r²SCAN run on Zn3Se2Te in C222, neutral H interstitial, 24-atom cell finished: displacement d_max of the most displaced host atom = 0.346 angstrom
GGA-PBEsol run on AgCdInSe3(010) in Cm, 4.3 Å thin film finished: γ_surf = 0.3 J m⁻²
r²SCAN run on Zr5Te6 in P-3m1, Sn substituting for Zr (site 4 of 4), 1 in 15 finished: mean density of states in a window of roughly ±0.4 eV centred on E_F = 0.566 states/eV per atom
HSE run on Sr4In2Ga(10-11) in R-3m, 14.3 Å thin film finished: mean density of states in a window of roughly ±0.2 eV centred on E_F = 0.802 states/eV per atom